First-principles data

Crystal, Symmetry, System, Theory, Remark, Result
tetragonal Al₂AsBi(110) surface, I-42d, thickness t = 4.3 Å, HSE06, -, mean distance to the closest neighbouring atom 2.482 Å; extent of the slab's atomic coordinates along the surface normal 3.142 Å; minimum interatomic distance 2.398 Å
spinel VMg₂O₄, -, "vanadium-site Sc (Sc_V), 1 out of 4", vdW-DF2, -, density of states N(E) averaged over approximately E_F ± 0.4 eV 0.265 states/eV per atom; electron spin polarization in an energy window around E_F 92.36 %; total magnetization of the cell 1.998 Bohr magnetons; maximum local spin moment 0.822 Bohr magnetons
triclinic ordered PtSe₁.₅Te₀.₅, P1, -, BEEF-vdW, -, density of states N(E) averaged over approximately E_F ± 0.4 eV 0.307 states/eV per atom
monoclinic Bi₄CuNi₂, P2₁/m, -, PBEsol, -, lattice parameter a 3.904 Å; b-axis length 12.60 Å; c-axis lattice parameter 6.652 Å
orthorhombic PtBa₂Si, Amm2, -, SG4, doubtful, avg. Fermi velocity v_F 3.151 10⁵ m/s
AlZrTaO6, P42nm, -, HSE06, -, calculated bandgap energy 4.47 eV
orthorhombic Nb₇TaN₅, Amm2, "neutral Nb vacancy (V_Nb) (site 1 of 4), 26-atom host supercell, chemical potentials taken from the elemental phases", PET-OMat-S (machine-learned potential), -, formation energy E_f 1.93 eV
tetragonal NiIrO₄, I4₁md, -, HSE06, -, total magnetic moment per atom 0.14 μ_B/atom